| compound | case | theory | remark | result |
|---|---|---|---|---|
| surface step AlH(CH3)2Cl* + NiCl* → Al(CH3)2Cl* + NiHCl* on the Al/Ni-terminated (110) face of NiAl | - | r²SCAN+rVV10//rev-vdW-DF2 | this method puts whole depositions too far uphill | reaction energy relative to isolated adsorbed species, without coadsorbate interactions -1.02 eV |
| reaction dmbd* → CH3C(CH2)C(CH2)CH2* + H* on Al-terminated RuAl(100) | dmbd: 2,3-dimethylbutadiene | optB88-vdW//rev-vdW-DF2 | not checked against measurements | reaction energy relative to isolated adsorbed species, without coadsorbate interactions 0.23 eV |
| IrI* dissociation to Ir* and I* on the Ir(111) surface | - | RPBE//rev-vdW-DF2 | this method puts whole depositions too far uphill | reaction energy relative to isolated adsorbed species, without coadsorbate interactions 0.58 eV |
| surface-hydroxylated m-HfO2(-111), θ(terminal OH) = 2.3 nm⁻², θ(bridging OH) = 2.3 nm⁻² | etch step HF(g) → F (on 1 Hf) + H (on 1 O) (HF splitting its H-F bond, starting over Hf and O), 1.31 nm² surface cell | RPBE//r²SCAN+rVV10 | not checked against measurements | ΔE_rxn (separated reactants → product) -1.17 eV |